Computed values

HSE gives the (110) VCoO4 surface in Cmcm, #63 (d_slab = 13.5 Å) (remark: doubtful) an electron affinity χ of 4.3 eV. HSE12s predicts that the (010) AlScO3 surface in P21/m, #11 (d_slab = 6.5 Å) has an electron affinity χ of 1.5 eV.